DFT results

A defect pair of Hf-site Mg and O-site F in hafnium oxide in Pca2₁, #29 (most favourable atomic arrangement for each defect charge) was studied in HSE (remark: not checked against measurements), where its minimum principal component of the elastic dipole tensor, charge state -1, Fermi level at the valence band maximum (positive for expansion) equals -1.2 eV, its intermediate principal value of the elastic dipole tensor (positive = expansive) for charge state -1, Fermi level at the VBM equals 1.7 eV and its highest elastic dipole principal value for the defect with charge -1, Fermi level at the top of the valence band (expansion positive) equals 3.7 eV.